Simulation summary

| crystal | symmetry | system | method | result |
|---|---|---|---|---|
| BiTeSe | C2/m | on the lattice of SbTeSe | MS-B86bl | density of states within about 0.2 eV of the Fermi level 0.344 states/eV per atom |
| LiInCu<sub>4</sub> | F-43m | - | LAK | density of states within about 0.2 eV of the Fermi level 0.420 states/eV per atom |
| AgSnF<sub>6</sub> | P-1 | (001)-plane biaxial strain: +3%, cell clamped out of plane | DFT-PBEsol | density of states within about 0.2 eV of the Fermi level 0.571 states/eV per atom; energy relative to the unstrained cell 1.453 meV/atom; mean in-plane stress, positive in tension 0.507 GPa |
| ordered Ge<sub>0.5</sub>Si<sub>3.5</sub>C | R3m | - | DFT-r2SCAN | density of states within about 0.2 eV of the Fermi level 0.070 states/eV per atom; shear modulus (Hill average) 73.77 GPa; Young's modulus (Hill average) 181.0 GPa; elastic constant C11 192.3 GPa; elastic constant C12 51.22 GPa; elastic constant C13 59.28 GPa |
| Y4O | Pm-3m | on the lattice of La4O | DFT-PBEsol | density of states within about 0.2 eV of the Fermi level 1.398 states/eV per atom |
| CeTeH | P63/mmc | - | WC | density of states within about 0.2 eV of the Fermi level 2.228 states/eV per atom; spin polarisation near the Fermi level 95.66 %; largest spin moment on one atom 0.910 μB |
| Mg<sub>4</sub>CuAg | P4/mmm | - | N12 | density of states within about 0.2 eV of the Fermi level 0.264 states/eV per atom |
| Hf<sub>2</sub>AgNi<sub>3</sub>Al<sub>2</sub> | P-4m2 | - | DFT-r2SCAN | density of states within about 0.2 eV of the Fermi level 0.599 states/eV per atom |